Computed values

Calculations on InPdZr [No. 63] with MACE-MPA-0 (machine-learned potential) (remark: without LO-TO splitting) yield a top zone-centre optical mode of 162 cm⁻¹. Calculations on perovskite AlTi₃C (+1.2% biaxial strain parallel to (001)) with PBEsol (remark: without LO-TO splitting) yield a top zone-centre optical mode of 720 cm⁻¹.